Calculated properties

Formula, Symmetry, Functional, Remark, Elastic constant C44 [GPa], Poisson's ratio (Hill average), Longitudinal speed of sound in a polycrystal [km/s], Transverse speed of sound in a polycrystal [km/s], Elastic Debye temperature [K]
Hf₂Mn₃Ir, "R3̄m, No. 166", SevenNet-0 (machine-learned potential), not the ground state; doubtful: it relaxed to a cell whose proportions differ from the given one's by over 8%, 29.47, 0.393, 4.115, 1.727, 237.3
Zr₂TiC, "P6̄m2, No. 187", SevenNet-0 (machine-learned potential), -, 14.14, 0.372, 4.913, 2.217, 286.1
Nb₃MoRu₂, "P4/mmm, No. 123", HSE06, -, 92.67, 0.307, 6.307, 3.330, 440.8
Ta₆Nb, "R3̄, No. 148", MACE-MPA-0 (machine-learned potential), -, 32.03, 0.424, 3.943, 1.428, 183.1